Calculated properties

| Formula | Space group | System | Method | Remark | Result |
|---|---|---|---|---|---|
| atomic H adsorbate on the Cu(110) slab | - | most favorable site, 1.8 H atoms nm⁻² | r2SCAN+rVV10 on rescaled rev-vdW-DF2 geometries | the same calculation in rev-vdW-DF2 missed its lab check on pure metals | chemisorption energy of hydrogen (reference: 0.5 H₂ gas, exothermic negative) -0.21 eV |
| amorphous In-Ga-Zn-O (In:Ga:Zn = 3:1:2) | - | O atom (bonded to 1 In, 1 Ga and 1 Zn; 3.70 Å from the defect) at an O vacancy holding one H (charge +1; as H on metal; the missing O was bonded to 3 In; nearest metals In at 2.1 Å, In at 2.2 Å, In at 2.6 Å, Zn at 3.3 Å and Zn at 3.5 Å) | LAK on r2SCAN geometries | such values missed their lab check; a learned potential made the glass | oxygen-17 quadrupolar coupling C_Q 3.41 MHz |
| polar orthorhombic (Pca21) ZrO₂ with 12.5% Ge on the cation sites, the dopants clustered on neighbouring sites | - | Zr₂₈Ge₄O₆₄ cell at its equilibrium lattice parameters | r2SCAN+rVV10 | not checked against measurements | mean optical dielectric constant 4.96 |
| the gas-phase dissociative electron attachment e⁻ + CF3CH2CH3 → CF3⁻ + C2H5 | - | parent molecule: 1,1,1-trifluoropropane | PBE0-D3(BJ)//ωB97X-D3(BJ) | not checked against measurements | E_th (thermochemical, 0 K) 2.62 eV |
| TiN(111), with a full layer of NH in the places of the next N | - | reaction N-H* + TiCl4 → N-TiCl3* + HCl (first ligand exchange), 0.93 nm² simulation cell | r2SCAN+rVV10 | - | ΔE_ZPE of the intrinsic activation barrier (adsorbed state → TS) -0.14 eV; ΔE_ZPE of the TS with respect to the separated reactants -0.15 eV; zero-point vibrational contribution to ΔE_ads in the pre-reaction state -0.01 eV; difference in zero-point energy between the separated products and the separated reactants (products minus reactants) -0.12 eV |
| ZrSi₂ (zirconium disilicide) | Cmcm | off-center Cu on the Zr site | r2SCAN | - | relaxation volume in a 216-site supercell -1.5 Å^3; minimum interatomic distance between the defect atom and Si 2.24 Å; off-center displacement of the Cu defect atom 0.83 Å; Q_Bader(Cu), defect atom -0.11 e |
| polar orthorhombic (Pca21) ZrO2 with La on 6.25% of the cation sites and compensating vacancies on 1.56% of the O sites | - | (001) film at -2% biaxial strain, one quasi-random Zr30La2O63 cell, single domain, axis 1 the long one and 3 along the polarization as counted from fluorite | r2SCAN+rVV10 | not checked against measurements | 31 component of the piezoelectric stress tensor e -1.20 C/m2; 32 component of the piezoelectric stress tensor e -2.55 C/m2; 15 component of the piezoelectric stress tensor e -0.04 C/m2; 24 component of the piezoelectric stress tensor e 0.84 C/m2 |
| Al,Ta-codoped polar orthorhombic Hf₀.₅Zr₀.₅O₂ (Pca2₁) with 3.12% Al and 3.12% Ta on the cation sites | - | stress-free, one Hf₁₅Zr₁₅AlTaO₆₄ SQS, homogeneous ferroelectric reversal, oxygen shifting across the cation planes via the Pbcm phase | r2SCAN+rVV10 | - | average anion displacement during polarization switching, measured against the cations 0.721 Å; effective charge per anion over the polarisation reversal path -2.03 e |
| gaseous GaHF2 | - | - | rev-vdW-DF2//r2SCAN+rVV10 | only r2SCAN+rVV10 has a lab check's verdict | ΔE for 2 monomers → dimer, per dimer -1.54 eV |
| the gas-phase protolysis NiCl2 + CH3OH → Ni(CH3O)Cl + HCl | - | - | collision-limit rate theory on r2SCAN-D4//ωB97X-D3(BJ) | the same calculation in ωB97M-V missed its lab check on rates; no saddle was found, and the real rate may be far lower | upper bound on log10(k_∞/cm³ molecule⁻¹ s⁻¹) at 100 °C -15.2; upper bound on log10(k_∞/cm³ molecule⁻¹ s⁻¹) at 200 °C -13.8; upper bound on log10(k_∞/cm³ molecule⁻¹ s⁻¹) at 300 °C -12.9; upper bound on log10(k_∞/cm³ molecule⁻¹ s⁻¹) at 400 °C -12.3 |
| bare GaAs(110) surface | - | O atom (bonded to 3 Ga of the surface) of reacted O3 (split into O2 (on As and Ga) and O (on Ga)), adsorbed at a surface density of 0.74 × 10¹⁴ per cm² | r2SCAN on r2SCAN+rVV10 geometries | other products may be lower | ground-state QTAIM charge of O -1.26 e; Bader charge on core-ionised O, counting the hole's positive charge -0.80 e; change in adsorbate Bader electron population from the ground state to the core-hole state (overestimates electron transfer) 0.52 |
| Si₃N₄ (silicon nitride) | - | silicon recoil atom, structure: β-Si₃N₄, coordination: 4 N, cell: 182 atoms, temperature: 0 K, knock-on direction: approx. 3° off one of its bond axes heading toward that neighbor, angle from direction to a bonded neighbor: 3°, angle to c axis: 90°, impact parameter: 0.1 Å to N 1.7 Å ahead, recoil energy: 22.6 eV, one trajectory | r2SCAN molecular dynamics | - | recoil atom displacement after 37.58 fs 0.50 Å; recoil atom displacement after 55.97 fs 0.24 Å; recoil atom displacement after 83.86 fs 0.46 Å; recoil atom displacement after 122.43 fs 1.29 Å; recoil atom displacement after 184.24 fs 1.10 Å; recoil atom displacement after 275.46 fs 0.28 Å |
| an interstitial O2 molecule in amorphous In-Ga-Zn oxide (In:Ga:Zn = 1:2:1) | - | at a site beside a void where it rests at charge 0 as a triplet O2 molecule, with O bonded to no metal, and O bonded to no metal, Fermi level at the conduction band minimum, against O2 gas | DD-PBE0 | a learned potential made the glass; not checked against measurements, and a related check on crystals missed; without dispersion; one site in one model | E_f (q = 0) 0.81 eV; E_f (q = -1) -0.40 eV |
| shorted FeCAP made of (111)-oriented Pca21 Hf₀.₅Zr₀.₅O₂ and Ru(0001) electrodes | - | 6 cation planes thick, ordered alloy, hcp Ru strained to fit the film, abrupt single-domain model, polarization counted from cubic fluorite, polarized from bottom to top, with one added H atom just under cation plane 3 from the bottom (by its place in the cubic fluorite), one per 45 Å², neutral cell | PBEsol with a finer k-mesh on r2SCAN+rVV10 geometries | not checked against measurements | formation energy of the added H (relative to H2 at 0 K, uncorrected) 0.77 eV |
| a-SiO₂ with 2.1 OSiMe3/nm² and 2.1 OH/nm² | - | etch step (*O)3Si(OH) + H2O(g) → (*O)2Si(OH)2 + *OH (H2O breaking the Si-O back bond), at the Si atom initially coordinated to four O atoms at 1.60, 1.61, 1.62 and 1.65 Å, breaking the 1.65 Å bond, 1.45 nm² supercell | r2SCAN+rVV10 | one patch of a glass that a learned potential made; one site of one small amorphous model; charges from the smooth valence density | Bader charge of the reacting Si atom at the transition state 3.24 e; Bader charge of the reacting H atom at the transition state 0.74 e |
| decomposition of SiFI₂* into SiFI* and I* over Si/Ti-terminated TiSi₂(131) in the C54 phase (lattice constants ordered a < b < c) | - | - | rev-vdW-DF2 | the barrier may be far too high, as the path may not begin at the reactant's lowest pose | breaking Si-I bond distance at the TS 3.15 Å; abs(ν_imag) at the TS, rigid slab 56 1/cm; net Bader charge of the adsorbate at the transition state -0.83 e; ZPE(TS) − ZPE(reactant state) -0.01 eV |
| gaseous Al(NEtMe)3 | - | name: tris(ethylmethylamido)aluminium | binary-encounter-Bethe (BEB) theory on Hartree-Fock orbitals with an ωB97M-V threshold | not checked against measurements | maximum total electron-impact ionization cross section 34.1 Å²; electron energy at which the ionization cross section peaks 74 eV |
| layered hexagonal (held flat) GaN with In on 33.3% of the cation sites | - | stress-free, one quasi-random Ga32In16N48 cell | LDA | not checked against measurements | total energy relative to the wurtzite structure 422.4 meV per formula unit |
| amorphous Ga2O3 | - | Ga atom (neighbours O at 1.83, 1.86 and 1.91 Å; nearest metal Ga at 2.74 Å; 1.73 Å from the defect) with the most spin in its sphere at an O vacancy (charge +1; the missing O was bonded to 3 Ga; nearest metals Ga at 1.7 Å, Ga at 1.7 Å, Ga at 1.8 Å, Ga at 3.7 Å and Ga at 3.7 Å) | HSE06 on r2SCAN geometries | not checked against measurements; a learned potential made the glass; this method's Ga and In couplings were 30 to 70% too small in two measured radicals; the isotropic part lacks core polarization; this form is never the stable one in HSE06 | Fermi contact term of the ⁶⁹Ga nucleus 1482 MHz; smallest-magnitude principal value of the ⁶⁹Ga hyperfine tensor 1417 MHz; gallium-69 principal hyperfine parameter A of intermediate magnitude 1420 MHz; ⁶⁹Ga hyperfine principal value (largest in magnitude) 1608 MHz |
| a 3-layer stack of WSi2N4 in AbBcBbA CaAbAaC AcCbCcA stacking | - | sites lettered from the bottom, anions in capitals | rev-vdW-DF2 | not checked against measurements | ΔV (electrostatic potential averaged over atomic sites, layer 2 − layer 1, counted from the bottom) -130.8 mV; ΔV (electrostatic potential averaged over atomic sites, layer 3 − layer 2, counted from the bottom) -4.1 mV |
| initially bare rutile SnO2(110), after replacing 1.6 O per nm² by 2 Cl each | - | reaction O(surface) + 2 HCl(g) → 2 Cl(surface) + H2O(g), 1.29 nm² cell | rev-vdW-DF2//r2SCAN+rVV10 | not checked against measurements; sensitive to the slab's thickness | mean ΔE_rxn from zero up to this coverage -2.01 eV; mean reaction energy between 0.8 nm⁻² and this coverage -2.03 eV |
| wurtzite Al₀.₇₅Sc₀.₂₅N doped with Be on 12.5% of cation sites and charge-compensated by vacancies on 4.17% of the N sites | - | no applied stress, one SQS realization with cell contents Al₃₀Sc₁₂Be₆N₄₆, uniformly poled (one domain) | r2SCAN+rVV10 | not checked against measurements | 31 component of the piezoelectric stress tensor e -0.67 C/m2; 15 component of the piezoelectric stress tensor e -0.17 C/m2; effective piezoelectric stress coefficient e31,f of a clamped film -1.79 C/m2 |
| HfCp(NMe2)3 adsorbed on Ru(0001), with a quarter layer of O in hcp hollows (2×2) | - | not dissociated, surface concentration 0.99E14 cm-2 | rev-vdW-DF2 | not checked against measurements | E_ads (negative for stable adsorption) -1.76 eV |
| 4H-silicon carbide | P6₃mc | yttrium dopant on a carbon site, 4H crystal with 1E20 cm-3 defects of charge +3, Y shifted off the k-type C site as in a vacancy-interstitial complex, carrier-phonon scattering omitted, orientation-averaged | HSE06 (partly with r2SCAN force constants) + T-matrix and Boltzmann transport | the same calculation in r2SCAN missed its lab check on dopants that give free carriers; from a small supercell, whose images affect the defect strongly | LTC at 300 K with the defect modelled solely by its mass difference ΔM 188 W m⁻¹ K⁻¹ |
| elementary step NH₃* + F* ⟶ NH₂* + HF* on F-precovered Mo(321) at 7.2 F per nm² | - | periodic surface cell of 1.11 square nanometres | r2SCAN+rVV10//rev-vdW-DF2 | the same calculation in rev-vdW-DF2 missed its lab check on clean surfaces' barriers; an adsorbed state may be short-lived | E_a of the reverse step, with the products adsorbed apart as the reference 0.38 eV |
| amorphous In-Ga-Zn-O (In:Ga:Zn = 1:1:4) | - | O atom (neighbours Ga at 1.86 Å (which has 4 O), Zn at 1.94 Å (4 O), In at 2.21 Å (5 O); 2.61 Å from the defect) at an O vacancy (charge +2; the missing O was bonded to 2 In and 2 Zn; nearest metals Zn at 2.4 Å, In at 2.4 Å, In at 2.4 Å, Zn at 2.9 Å and Zn at 3.4 Å) | HSE06 ΔSCF on r2SCAN geometries | not checked against measurements; a learned potential made the glass; without the cell's charged background, about 0.2 eV higher per unit of positive charge | O 1s XPS binding energy shift vs. the mean over O atoms in the defect-free film 0.65 eV |
| Si(100) (2×1) reconstructed surface with every dimer atom capped by one H | - | reaction Si-H* + Hf(MeCp)2Me2 → Si-Me* + HfH(MeCp)2Me (Hf(MeCp)2Me2 = dimethylbis(methylcyclopentadienyl)hafnium), 1.18 nm² periodic slab model | rev-vdW-DF2//r2SCAN+rVV10 | r2SCAN+rVV10 missed its lab check on barriers; crowded by its periodic images | E_TS − E_IS, with the adsorbed state as initial state (IS) 1.08 eV |
| two-atom system of uncharged Mg and Cr in free space | - | pair energy minus the sum of the isolated-atom energies, lowest state found | scalar-relativistic CCSD(T) | not checked against measurements | V(r = 1.6 Å) 6.799 eV; V(r = 1.8 Å) 3.461 eV; V(r = 2 Å) 1.600 eV; V(r = 2.2 Å) 0.569 eV; V(r = 2.4 Å) 0.037 eV; V(r = 2.6 Å) -0.205 eV |
| gaseous CrF2⁻ | - | sextet, anion of: chromium difluoride | ωB97X-D3(BJ) | - | E_ZPE 0.072 eV |
| W (110), bare | - | reaction C5H13O2Si* + H2 → C5H14O2Si + H* at a full inhibitor layer of trimethoxy(propyl)silane (bound by Si(nPr)(OMe)3 → SiC5H13O2* + CH2O* + ½ H2; 2.0 per nm²), 1.48 nm² periodic slab model | rev-vdW-DF2//r2SCAN+rVV10 | r2SCAN+rVV10 missed its lab check on layers' densities and losses; the reference surface relaxed to a lower form | reaction energy before product desorption, relative to the separated reactants -0.13 eV; ΔE_rxn (separated reactants → separated products) 1.20 eV; desorption energy of the gaseous by-product 1.33 eV |
| Si₀.₅Ge₀.₅(100)-(2×1) with one F per dimer atom | - | etch step (*Ge)2(*SiF)GeF + H(g) → (*Ge)2GeHF + *SiF• (H• breaking the Ge-Si dimer bond, from the Ge side), in-plane supercell area: 1.22 nm2 | r2SCAN+rVV10 | this method missed its lab check on barriers; no saddle was found; one random arrangement of the alloy; semilocal DFT tends to lower or remove radicals' barriers | transition-state energy relative to the initial state of the path 0.00 eV |
| gaseous WF4⁻ | - | doublet, anion of: tungsten tetrafluoride | ωB97X-D3(BJ) | - | distance between the central W atom and a coordinating F atom 1.908 Å; smallest ∠(F–W–F) 86 deg; θ_max(F–W–F) 180 deg |